Calculations on intermetallic Ba2CoNiGa4 [P-1, no. 2] with PET-OMat-S (machine-learned potential) yield an aggregate shear-wave velocity VS of 1.902 km s⁻¹ and a ΘD (elastic) of 224.2 K. With SevenNet-l3i5 (machine-learned potential), we obtain for the lanthanum indium gallium oxide La4In3GaO12 [P-1, no. 2] an aggregate shear-wave velocity VS of 2.855 km s⁻¹ and a ΘD (elastic) of 395.8 K. With GGA-PBEsol, we obtain for the scandium chromium oxide ScCrO4 [I41/amd, no. 141] an aggregate shear-wave velocity VS of 3.619 km s⁻¹ and a ΘD (elastic) of 537.8 K. With GGA-PBEsol, we obtain for the niobium manganese germanide Nb2Mn3Ge [P63/mmc, no. 194] an aggregate shear-wave velocity VS of 3.327 km s⁻¹ and a ΘD (elastic) of 467.6 K. Calculations on the strontium oxide SrO3 [Aea2, no. 41] with GGA-PBEsol yield an aggregate shear-wave velocity VS of 2.133 km s⁻¹ and a ΘD (elastic) of 296.3 K. Calculations on intermetallic TaNbPd10Ag4 [Cmmm, no. 65] with MACE-MPA-0 (machine-learned potential) yield an aggregate shear-wave velocity VS of 2.230 km s⁻¹ and a ΘD (elastic) of 294.2 K. With PET-OMAD-S (machine-learned potential), we obtain for BrCa3Cl2P [P4/mmm, no. 123] an aggregate shear-wave velocity VS of 3.265 km s⁻¹ and a ΘD (elastic) of 362.4 K. With SevenNet-0 (machine-learned potential), we obtain for La4Fe4Si3Ge5 [Cm] an aggregate shear-wave velocity VS of 2.035 km s⁻¹ and a ΘD (elastic) of 255.4 K. With PET-OMat-S (machine-learned potential), we obtain for intermetallic YLuAu6 [Pmm2, no. 25] an aggregate shear-wave velocity VS of 1.409 km s⁻¹ and a ΘD (elastic) of 175.0 K. Calculations on intermetallic Ti3VCo4 [P4/mmm, no. 123] with GGA-PBEsol yield an aggregate shear-wave velocity VS of 2.959 km s⁻¹ and a ΘD (elastic) of 427.2 K. With r²SCAN, we obtain for the strontium cobalt rhodium phosphide SrCoRh4P2 [Immm, no. 71] an aggregate shear-wave velocity VS of 2.810 km s⁻¹ and a ΘD (elastic) of 379.2 K. Calculations on intermetallic TaNbAu4 [Cmmm, no. 65] with GGA-PBEsol yield an aggregate shear-wave velocity VS of 2.074 km s⁻¹ and a ΘD (elastic) of 270.7 K. With PET-OMat-S (machine-learned potential), we obtain for intermetallic Co3RhNi4Cu6 [Pm, no. 6] an aggregate shear-wave velocity VS of 2.805 km s⁻¹ and a ΘD (elastic) of 413.9 K. Calculations on NbRb3SSeTe2 [Cm, no. 8] with PET-OMat-S (machine-learned potential) yield an aggregate shear-wave velocity VS of 1.231 km s⁻¹ and a ΘD (elastic) of 118.5 K. With GGA-PBEsol, we obtain for BaAs2Te2Se6 [P-1] an aggregate shear-wave velocity VS of 1.263 km s⁻¹ and a ΘD (elastic) of 136.7 K. Calculations on Ag2Cd2Ga2Se5Te [P1, no. 1] with PET-OMat-S (machine-learned potential) yield an aggregate shear-wave velocity VS of 1.703 km s⁻¹ and a ΘD (elastic) of 187.0 K. With SevenNet-l3i5 (machine-learned potential), we obtain for TaW7As8 [Cm] an aggregate shear-wave velocity VS of 1.852 km s⁻¹ and a ΘD (elastic) of 243.4 K. With PET-OMat-S (machine-learned potential), we obtain for Sn2Ge6S4TeSe3 [Cm] an aggregate shear-wave velocity VS of 1.917 km s⁻¹ and a ΘD (elastic) of 219.1 K. With r²SCAN, we obtain for intermetallic Pd6Pt2In [Immm, no. 71] an aggregate shear-wave velocity VS of 1.969 km s⁻¹ and a ΘD (elastic) of 265.8 K. Calculations on WRuCuNi [Pmmm] with HSE yield an aggregate shear-wave velocity VS of 2.602 km s⁻¹ and a ΘD (elastic) of 372.5 K. With GGA-PBEsol, we obtain for intermetallic Cu3IrIn8 [Pm-3m, no. 221] (remark: doubtful) an aggregate shear-wave velocity VS of 2.003 km s⁻¹ and a ΘD (elastic) of 243.1 K. Calculations on AsFe4Nb2P3Zr2 [Pm, no. 6] with PET-OMat-S (machine-learned potential) yield an aggregate shear-wave velocity VS of 3.741 km s⁻¹ and a ΘD (elastic) of 518.6 K. With MACE-MPA-0 (machine-learned potential), we obtain for Ge4LaPrPt4Sc2 [C2/m, no. 12] an aggregate shear-wave velocity VS of 2.014 km s⁻¹ and a ΘD (elastic) of 246.6 K. With GGA-PBEsol, we obtain for TlPbBr3 [Cmcm] an aggregate shear-wave velocity VS of 0.993 km s⁻¹ and a ΘD (elastic) of 103.4 K. Calculations on intermetallic Fe3Co4 [I4/mmm, no. 139] with GGA-PBEsol yield an aggregate shear-wave velocity VS of 3.545 km s⁻¹ and a ΘD (elastic) of 530.9 K. With PET-OMat-S (machine-learned potential), we obtain for the ruthenium tantalum niobium carbide Ru4TaNb3C6 [P1, no. 1] an aggregate shear-wave velocity VS of 3.370 km s⁻¹ and a ΘD (elastic) of 485.7 K. Calculations on Pd6In3Sn5 [Cm] with PET-OMAD-S (machine-learned potential) yield an aggregate shear-wave velocity VS of 1.611 km s⁻¹ and a ΘD (elastic) of 197.8 K. Calculations on intermetallic Hf2Zr7TiZn10 [I4mm, no. 107] with GGA-PBEsol yield an aggregate shear-wave velocity VS of 2.533 km s⁻¹ and a ΘD (elastic) of 325.3 K. With r²SCAN, we obtain for intermetallic Nb5VCoRh [Pmm2, no. 25] an aggregate shear-wave velocity VS of 3.229 km s⁻¹ and a ΘD (elastic) of 426.4 K. Calculations on Zn3SSeTe [Imm2] with GGA-PBEsol yield an aggregate shear-wave velocity VS of 2.318 km s⁻¹ and a ΘD (elastic) of 271.3 K. Calculations on intermetallic HfZr2Fe2Co7 [C2, no. 5] with PET-OMat-S (machine-learned potential) yield an aggregate shear-wave velocity VS of 2.588 km s⁻¹ and a ΘD (elastic) of 363.3 K. With r²SCAN, we obtain for intermetallic Ni7Cu2 [P-62m, no. 189] an aggregate shear-wave velocity VS of 2.703 km s⁻¹ and a ΘD (elastic) of 408.9 K.